Compound, Space group, Case, Method, Volume [A^3/atom]
In2Ga2BAs5, #8, "ε_[100] = +2%, uniaxial", MACE-MPA-0 (machine-learned potential), 24.1